Calculated properties

When a neutral gallium interstitial (Ga(i)) in GaO2Tl [#46] (32 atoms per supercell, pure elements as reference) is calculated with r²SCAN+rVV10, the defect formation energy is 2.96 eV.